{"formula": "MgB₂C₂", "sg": "Pnnm", "case": "under 5 GPa", "xc": "DSH", "theoretical band gap [eV]": 2.2}
{"formula": "MgV₂Te₄", "sg": "C2/m", "xc": "HSE06", "net moment [μB per atom]": 0.6}